Relaxed structures from a DFT study of Be on Ga's site at the Sb core of the 30° Shockley partial in GaSb (F-43m)

They can include metastable forms and reference structures, such as a clean host or a free molecule. Learned potentials proposed many of the starting structures, and made any amorphous part.

The defect in the dipole's cell (BeGa287Sb288, charge -1), relaxed in r2SCAN:
576
Lattice="23.1983 -21.2788 1.0439 21.9976 21.2788 -0.9209 0 0 17.3492" pbc="T T T"
Sb 13.517 10.174 -0.388
Ga 31.076 11.074 -0.315
Sb 18.6 6.631 -0.198
Sb 26.128 6.624 -0.164
Ga 21.109 7.508 -0.163
Ga 28.623 7.507 -0.223
Sb 21.085 10.165 -0.177
Sb 28.593 10.159 -0.228
Ga 23.591 11.047 -0.172
Ga 16.041 11.051 -0.249
Sb 16.07 13.716 -0.219
Ga 26.095 14.591 -0.166
Sb 23.705 3.083 -0.078
Ga 18.655 3.976 -0.127
Ga 26.197 3.971 -0.106
Sb 23.594 13.703 -0.134
Ga 18.593 14.595 -0.144
Sb 26.125 17.245 -0.087
Sb 18.66 17.254 -0.056
Ga 21.183 18.154 -0.028
Ga 16.404 0.426 0.054
Ga 23.821 0.43 0.052
Ga 14.03 -3.076 0.291
Ga 29.064 -3.097 0.265
Sb 31.693 -7.506 0.434
Sb 34.227 -3.877 0.434
Ga 11.611 -6.805 0.494
Ga 34.211 -6.564 0.535
Sb 11.634 -4.195 0.49
Sb 9.083 -7.574 0.637
Ga 6.614 -3.127 0.768
Ga 36.774 -3.036 0.929
Sb 6.669 -0.452 0.917
Ga 4.233 0.477 1.038
Sb 44.6 -0.458 1.18
Ga 42.124 0.447 1.245
Sb 4.575 3.119 1.304
Sb 36.935 -0.389 1.406
Ga 7.135 3.98 1.37
Sb 7.186 6.644 1.48
Ga 37.317 4.059 1.621
Sb 37.354 6.697 1.656
Ga 9.726 7.486 1.686
Sb 12.36 3.034 1.829
Sb 34.832 3.222 1.824
Ga 32.36 7.569 1.797
Sb 32.342 10.208 1.824
Ga 12.258 11.093 1.752
Ga 14.862 3.965 1.941
Sb 14.81 6.629 1.861
Sb 29.887 6.637 1.936
Sb 17.31 10.174 1.934
Ga 27.341 11.04 1.95
Sb 10.384 -0.66 1.956
Ga 29.945 3.981 2.004
Sb 22.371 6.623 2.015
Ga 17.325 7.513 1.955
Ga 24.872 7.504 2.005
Sb 24.842 10.158 1.993
Ga 19.826 11.052 1.989
Sb 19.841 13.711 2.028
Sb 27.335 13.691 1.983
Ga 22.352 14.597 2.046
Sb 32.519 -0.435 2.131
Sb 19.935 3.09 2.065
Sb 27.461 3.088 2.065
Ga 22.436 3.968 2.077
Sb 22.405 17.254 2.134
Ga 24.914 18.152 2.11
Sb 25.127 -0.455 2.211
Ga 12.767 0.42 2.216
Ga 20.077 0.44 2.237
Ga 27.619 0.434 2.168
Ga 22.77 -17.267 2.348
Sb 17.59 -0.449 2.277
Sb 20.265 -18.165 2.381
Sb 22.835 -14.611 2.429
Ga 25.348 -13.727 2.441
Ga 22.829 -6.64 2.44
Sb 22.767 -3.987 2.37
Ga 17.746 -3.099 2.394
Ga 25.269 -3.107 2.375
Ga 17.849 -13.704 2.493
Sb 17.852 -11.054 2.519
Sb 25.371 -11.069 2.473
Ga 20.352 -10.174 2.472
Ga 27.887 -10.19 2.52
Sb 20.327 -7.521 2.455
Sb 27.878 -7.53 2.494
Ga 15.31 -6.64 2.527
Sb 15.26 -3.986 2.463
Sb 30.352 -3.98 2.478
Ga 32.861 -3.053 2.53
Ga 30.394 -6.641 2.576
Ga 10.343 -3.242 2.592
Sb 32.945 -11.107 2.685
Ga 12.849 -10.209 2.658
Sb 12.833 -7.568 2.687
Sb 35.477 -7.503 2.74
Ga 34.809 0.709 2.66
Ga 7.83 -6.706 2.823
Sb 7.85 -4.065 2.881
Ga 38.01 -6.654 2.982
Ga 8.133 0.446 2.976
Sb 38.065 -3.992 3.07
Ga 40.615 -3.126 3.167
Sb 3.062 -0.458 3.213
Ga 0.587 0.454 3.283
Sb 40.891 -0.471 3.399
Ga 38.424 0.396 3.502
Sb 8.441 3.063 3.53
Sb 38.54 3.088 3.732
Ga 36.111 7.566 3.845
Ga 11.011 3.875 3.923
Sb 10.998 6.568 3.895
Ga 33.625 4.174 3.985
Sb 33.589 6.781 3.978
Ga 13.518 7.495 4.004
Sb 13.518 10.177 3.951
Ga 31.094 11.06 4.019
Sb 18.596 6.628 4.141
Ga 28.633 7.519 4.111
Sb 28.599 10.17 4.108
Ga 16.039 11.06 4.09
Sb 16.06 13.727 4.123
Sb 16.148 3.088 4.159
Sb 31.208 3.093 4.157
Ga 18.661 3.97 4.215
Ga 26.2 3.969 4.229
Sb 26.139 6.625 4.17
Ga 21.107 7.507 4.176
Sb 21.086 10.165 4.16
Ga 23.593 11.049 4.166
Sb 23.605 13.708 4.201
Ga 18.584 14.597 4.2
Ga 26.11 14.596 4.17
Sb 26.163 17.255 4.247
Ga 31.274 0.411 4.31
Sb 23.709 3.086 4.256
Sb 18.641 17.256 4.296
Ga 21.162 18.153 4.317
Sb 28.804 -0.455 4.392
Sb 21.383 -0.45 4.393
Ga 16.291 0.442 4.427
Ga 23.87 0.434 4.371
Sb 24.003 -18.161 4.51
Ga 26.528 -17.265 4.524
Ga 21.504 -3.102 4.529
Sb 13.79 -0.472 4.53
Ga 19.023 -17.269 4.57
Sb 19.084 -14.611 4.643
Sb 26.6 -14.607 4.614
Ga 21.585 -13.723 4.607
Sb 21.599 -11.066 4.638
Ga 24.107 -10.184 4.638
Sb 24.088 -7.528 4.619
Ga 26.599 -6.652 4.647
Ga 19.073 -6.64 4.625
Sb 19.014 -3.989 4.559
Sb 26.541 -3.996 4.568
Ga 14.012 -3.118 4.64
Ga 29.048 -3.101 4.609
Ga 29.126 -13.73 4.681
Sb 29.16 -11.065 4.704
Ga 16.603 -10.171 4.697
Sb 16.578 -7.522 4.683
Sb 14.118 -11.08 4.792
Ga 31.687 -10.185 4.826
Sb 31.699 -7.506 4.77
Ga 11.548 -6.637 4.841
Sb 11.521 -3.967 4.848
Sb 34.246 -3.88 4.768
Ga 34.219 -6.567 4.869
Sb 9.075 -7.571 4.975
Ga 6.676 -3.141 5.098
Ga 36.816 -3.079 5.245
Sb 6.931 -0.475 5.201
Ga 34.898 0.702 5.174
Ga 4.43 0.45 5.332
Sb 44.516 -0.457 5.551
Ga 42.037 0.449 5.633
Sb 4.602 3.109 5.631
Sb 37.183 -0.46 5.688
Ga 7.148 3.974 5.694
Sb 7.197 6.641 5.806
Ga 37.344 4.064 5.917
Sb 37.364 6.702 5.99
Ga 9.73 7.492 6.026
Sb 34.874 3.201 6.073
Ga 12.258 11.096 6.092
Sb 12.323 3.023 6.197
Sb 14.798 6.615 6.207
Ga 32.353 7.578 6.182
Sb 32.34 10.214 6.184
Ga 14.849 3.946 6.297
Ga 29.935 3.985 6.304
Sb 29.879 6.64 6.275
Ga 17.318 7.504 6.294
Ga 24.876 7.502 6.338
Sb 17.307 10.167 6.268
Sb 24.841 10.156 6.33
Ga 19.825 11.046 6.325
Ga 27.34 11.034 6.289
Sb 27.328 13.684 6.328
Sb 32.746 -0.378 6.411
Sb 19.944 3.091 6.403
Sb 27.453 3.088 6.406
Ga 22.443 3.969 6.415
Sb 22.375 6.624 6.35
Sb 19.845 13.705 6.361
Ga 22.356 14.595 6.378
Ga 24.923 18.157 6.434
Ga 20.118 0.44 6.54
Sb 22.415 17.253 6.46
Sb 17.639 -0.454 6.562
Sb 25.088 -0.458 6.578
Ga 27.567 0.433 6.551
Sb 20.25 -18.164 6.724
Ga 22.76 -17.266 6.691
Sb 22.762 -3.988 6.714
Ga 17.754 -3.105 6.719
Ga 25.263 -3.109 6.716
Sb 22.83 -14.609 6.769
Ga 17.855 -13.698 6.825
Ga 25.343 -13.719 6.781
Sb 25.372 -11.061 6.811
Ga 20.352 -10.172 6.813
Sb 20.324 -7.52 6.799
Sb 27.888 -7.519 6.831
Ga 22.825 -6.642 6.782
Sb 15.272 -4.005 6.8
Sb 30.376 -3.959 6.809
Ga 12.58 0.418 6.766
Sb 17.852 -11.048 6.859
Ga 27.891 -10.182 6.861
Ga 15.32 -6.656 6.859
Ga 30.408 -6.626 6.909
Ga 32.89 -3.014 6.852
Sb 32.946 -11.104 7.024
Ga 12.849 -10.215 6.959
Sb 12.837 -7.576 6.954
Sb 35.472 -7.502 7.082
Ga 10.313 -3.255 7.136
Ga 7.822 -6.721 7.169
Ga 38.002 -6.649 7.334
Sb 7.822 -4.082 7.258
Sb 38.045 -3.985 7.438
Ga 40.59 -3.114 7.518
Sb 3.115 -0.451 7.477
Ga 7.946 0.476 7.497
Ga 0.638 0.455 7.561
Sb 10.299 -0.666 7.757
Sb 40.769 -0.45 7.795
Ga 38.282 0.485 7.941
Sb 8.401 3.088 7.891
Sb 38.511 3.145 8.084
Sb 10.988 6.572 8.241
Ga 36.109 7.571 8.179
Ga 10.989 3.883 8.294
Ga 33.64 4.011 8.296
Sb 33.625 6.668 8.303
Ga 13.511 7.496 8.348
Sb 13.517 10.176 8.288
Sb 28.592 10.156 8.448
Ga 16.042 11.051 8.427
Ga 31.075 11.07 8.361
Sb 16.166 3.084 8.503
Sb 31.174 3.121 8.483
Sb 18.602 6.635 8.479
Sb 26.128 6.623 8.511
Ga 21.112 7.51 8.513
Ga 28.623 7.505 8.452
Sb 21.085 10.166 8.499
Ga 23.592 11.046 8.504
Sb 16.07 13.717 8.456
Sb 23.594 13.703 8.541
Ga 18.593 14.595 8.531
Ga 26.094 14.589 8.51
Ga 31.402 0.478 8.554
Sb 23.704 3.083 8.598
Ga 18.667 3.98 8.552
Ga 26.197 3.97 8.569
Sb 26.124 17.244 8.589
Sb 18.66 17.254 8.619
Ga 21.183 18.154 8.647
Sb 28.91 -0.447 8.688
Ga 16.458 0.444 8.741
Ga 23.819 0.429 8.729
Sb 24.016 -18.161 8.839
Sb 14.013 -0.476 8.847
Sb 21.329 -0.45 8.754
Ga 19.019 -17.265 8.914
Ga 26.54 -17.267 8.853
Sb 26.605 -14.61 8.943
Ga 21.583 -13.722 8.947
Sb 18.998 -3.985 8.904
Sb 26.553 -3.987 8.902
Ga 21.491 -3.102 8.869
Ga 29.064 -3.097 8.939
Sb 19.079 -14.607 8.983
Ga 29.134 -13.742 9.015
Sb 21.603 -11.065 8.976
Sb 29.161 -11.073 9.04
Ga 16.592 -10.175 9.038
Ga 24.11 -10.181 8.977
Sb 16.562 -7.523 9.033
Sb 24.096 -7.524 8.955
Ga 19.058 -6.638 8.966
Ga 26.607 -6.644 8.982
Ga 14.04 -3.138 8.983
Sb 14.095 -11.059 9.131
Sb 31.693 -7.508 9.11
Sb 34.227 -3.878 9.108
Ga 31.686 -10.188 9.166
Ga 11.612 -6.82 9.174
Ga 34.211 -6.565 9.211
Sb 11.63 -4.209 9.183
Sb 9.08 -7.578 9.314
Ga 6.614 -3.13 9.447
Ga 36.773 -3.036 9.604
Sb 6.659 -0.453 9.609
Ga 4.223 0.478 9.721
Sb 44.601 -0.458 9.854
Ga 42.125 0.447 9.919
Sb 4.577 3.119 9.982
Sb 36.935 -0.39 10.08
Ga 7.139 3.978 10.063
Sb 7.187 6.642 10.159
Ga 37.317 4.059 10.295
Sb 37.354 6.697 10.331
Ga 9.727 7.483 10.381
Ga 12.257 11.092 10.431
Sb 12.358 3.025 10.53
Sb 34.831 3.222 10.499
Sb 14.808 6.627 10.542
Ga 32.36 7.568 10.472
Sb 32.342 10.207 10.501
Ga 14.86 3.963 10.635
Sb 29.887 6.636 10.611
Ga 17.324 7.511 10.633
Sb 17.309 10.172 10.61
Ga 27.34 11.038 10.625
Sb 10.382 -0.672 10.685
Sb 19.935 3.089 10.746
Sb 27.461 3.088 10.74
Ga 29.945 3.981 10.679
Sb 22.371 6.623 10.691
Ga 24.872 7.503 10.681
Sb 24.841 10.157 10.669
Ga 19.825 11.051 10.665
Sb 19.84 13.71 10.703
Sb 27.333 13.689 10.659
Ga 22.351 14.596 10.721
Sb 32.519 -0.435 10.805
Ga 27.619 0.434 10.842
Ga 22.436 3.968 10.754
Sb 22.404 17.253 10.809
Ga 24.912 18.151 10.786
Sb 25.128 -0.455 10.886
Ga 20.077 0.439 10.924
Ga 22.77 -17.267 11.022
Sb 22.767 -3.987 11.046
Ga 25.269 -3.107 11.049
Sb 17.588 -0.446 10.983
Ga 12.764 0.417 11.002
Sb 20.265 -18.165 11.055
Sb 22.835 -14.611 11.103
Ga 25.348 -13.728 11.116
Sb 25.37 -11.069 11.147
Ga 20.351 -10.174 11.147
Sb 20.327 -7.521 11.13
Ga 22.829 -6.64 11.114
Ga 17.745 -3.097 11.072
Ga 17.849 -13.704 11.167
Sb 17.852 -11.054 11.194
Ga 27.887 -10.19 11.196
Sb 27.878 -7.53 11.168
Ga 15.31 -6.642 11.214
Sb 15.261 -3.989 11.172
Sb 30.352 -3.98 11.152
Ga 32.861 -3.053 11.204
Ga 12.85 -10.212 11.334
Ga 30.393 -6.641 11.251
Ga 10.344 -3.26 11.297
Ga 34.809 0.708 11.334
Sb 32.945 -11.11 11.365
Sb 12.834 -7.572 11.369
Sb 35.477 -7.505 11.415
Ga 7.828 -6.71 11.501
Sb 7.846 -4.069 11.561
Ga 38.01 -6.655 11.657
Sb 38.065 -3.992 11.745
Ga 8.122 0.449 11.672
Ga 40.614 -3.126 11.841
Sb 3.057 -0.459 11.894
Ga 0.584 0.454 11.96
Sb 40.89 -0.471 12.073
Ga 38.424 0.395 12.176
Sb 8.459 3.062 12.213
Sb 38.539 3.088 12.406
Ga 36.111 7.564 12.52
Sb 11.001 6.541 12.579
Sb 13.516 10.171 12.627
Ga 11.048 3.838 12.673
Ga 33.625 4.173 12.659
Sb 33.589 6.781 12.653
Ga 13.51 7.489 12.687
Ga 31.094 11.062 12.695
Sb 16.138 3.081 12.848
Sb 31.208 3.093 12.832
Sb 18.592 6.624 12.818
Sb 26.14 6.625 12.845
Ga 28.633 7.52 12.786
Sb 21.085 10.163 12.835
Sb 28.599 10.171 12.783
Ga 23.592 11.048 12.841
Ga 16.037 11.057 12.767
Sb 16.059 13.725 12.798
Ga 26.109 14.596 12.846
Sb 23.71 3.086 12.932
Ga 18.649 3.966 12.894
Ga 26.2 3.969 12.904
Ga 21.103 7.505 12.851
Sb 23.604 13.706 12.877
Ga 18.583 14.596 12.875
Sb 26.161 17.254 12.922
Ga 23.873 0.435 13.048
Ga 31.275 0.41 12.985
Sb 18.64 17.254 12.971
Ga 21.16 18.152 12.992
Sb 21.387 -0.45 13.073
Sb 28.805 -0.455 13.066
Ga 16.23 0.427 13.117
Sb 24.002 -18.161 13.185
Ga 19.022 -17.27 13.243
Ga 26.527 -17.265 13.202
Sb 19.012 -3.988 13.238
Sb 26.542 -3.996 13.242
Ga 21.503 -3.102 13.204
Sb 19.084 -14.612 13.317
Sb 26.6 -14.607 13.289
Ga 21.585 -13.723 13.281
Sb 21.599 -11.066 13.313
Ga 24.107 -10.184 13.312
Sb 24.088 -7.528 13.293
Ga 26.599 -6.652 13.321
Ga 19.074 -6.639 13.3
Ga 14.005 -3.056 13.327
Ga 29.048 -3.101 13.283
Ga 29.127 -13.732 13.36
Sb 29.159 -11.066 13.379
Ga 16.604 -10.173 13.374
Sb 16.58 -7.525 13.364
Sb 31.699 -7.505 13.445
Sb 34.246 -3.88 13.442
Sb 13.714 -0.417 13.36
Sb 14.119 -11.082 13.468
Ga 31.686 -10.184 13.503
Ga 11.549 -6.633 13.522
Ga 34.219 -6.567 13.544
Sb 11.53 -3.968 13.545
Sb 9.076 -7.569 13.652
Ga 6.674 -3.14 13.778
Ga 34.898 0.702 13.847
Ga 36.816 -3.079 13.919
Sb 6.928 -0.477 13.891
Ga 4.43 0.45 14.012
Sb 44.512 -0.458 14.227
Ga 42.035 0.449 14.307
Sb 4.602 3.108 14.306
Sb 37.183 -0.461 14.362
Ga 7.152 3.966 14.373
Sb 7.199 6.635 14.481
Ga 37.344 4.063 14.591
Sb 34.874 3.201 14.748
Sb 37.364 6.7 14.665
Ga 9.734 7.489 14.699
Ga 12.257 11.095 14.766
Sb 12.327 2.844 14.892
Sb 14.788 6.59 14.882
Sb 29.879 6.641 14.95
Ga 32.353 7.579 14.857
Sb 17.303 10.158 14.943
Sb 32.34 10.215 14.859
Ga 14.785 3.914 14.971
Ga 29.936 3.986 14.978
Sb 22.374 6.624 15.025
Ga 17.304 7.492 14.969
Ga 24.875 7.504 15.012
Sb 24.842 10.157 15.004
Ga 19.82 11.041 15
Ga 27.341 11.039 14.964
Sb 19.843 13.701 15.035
Sb 27.333 13.689 15.003
Sb 32.746 -0.377 15.086
Sb 19.941 3.089 15.078
Sb 27.454 3.088 15.081
Ga 22.44 3.969 15.089
Ga 22.354 14.593 15.053
Sb 22.413 17.251 15.135
Ga 24.921 18.157 15.108
Sb 17.63 -0.449 15.235
Ga 20.108 0.439 15.213
Ga 27.57 0.434 15.225
Sb 25.092 -0.458 15.252
Sb 20.248 -18.164 15.399
Ga 22.758 -17.265 15.365
Sb 22.829 -14.609 15.443
Sb 22.763 -3.989 15.388
Ga 17.743 -3.1 15.393
Ga 25.264 -3.11 15.39
Be 12.558 0.401 15.447
Ga 17.856 -13.7 15.5
Ga 25.342 -13.719 15.456
Sb 17.854 -11.051 15.534
Sb 25.371 -11.061 15.485
Ga 20.352 -10.172 15.487
Ga 27.89 -10.181 15.535
Sb 20.325 -7.52 15.474
Sb 27.888 -7.519 15.505
Ga 15.318 -6.647 15.534
Ga 22.826 -6.642 15.456
Sb 15.262 -3.998 15.474
Sb 30.376 -3.958 15.483
Ga 32.89 -3.014 15.526
Ga 12.85 -10.215 15.635
Sb 12.839 -7.577 15.63
Ga 30.407 -6.625 15.584
Sb 32.946 -11.107 15.697
Sb 35.472 -7.502 15.756
Ga 7.826 -6.708 15.844
Ga 10.311 -3.191 15.813
Sb 7.835 -4.069 15.934
Ga 38.002 -6.65 16.008
Sb 38.045 -3.985 16.113
Ga 40.589 -3.114 16.193
Sb 3.111 -0.452 16.152
Ga 8.01 0.447 16.171
Ga 0.636 0.456 16.236
Sb 10.412 -0.594 16.364
Sb 40.768 -0.45 16.47
Ga 38.281 0.485 16.616
Sb 8.407 3.076 16.563
Sb 38.511 3.144 16.759
Ga 11.006 3.868 16.912
Sb 10.991 6.56 16.905
Ga 36.109 7.57 16.854
Ga 33.64 4.011 16.97
Sb 33.625 6.668 16.978
Ga 13.508 7.494 17.014
Ga 31.403 0.478 17.229
Sb 16.159 3.074 17.162
Sb 31.174 3.122 17.157
Sb 21.332 -0.451 17.421
Sb 13.938 -0.431 17.362
Sb 28.91 -0.447 17.364
Sb 24.014 -18.161 17.512
Ga 26.538 -17.267 17.525
Ga 21.49 -3.102 17.542
Ga 19.019 -17.265 17.59
Sb 26.605 -14.609 17.616
Ga 21.582 -13.722 17.622
Sb 24.096 -7.524 17.63
Ga 19.058 -6.637 17.64
Sb 18.996 -3.984 17.573
Sb 26.553 -3.987 17.577
Sb 19.079 -14.608 17.658
Ga 29.134 -13.742 17.685
Sb 21.603 -11.065 17.651
Sb 29.161 -11.072 17.713
Ga 16.592 -10.177 17.712
Ga 24.11 -10.181 17.651
Sb 16.563 -7.526 17.702
Ga 26.607 -6.644 17.657
Sb 14.095 -11.06 17.805
Ga 31.685 -10.186 17.837
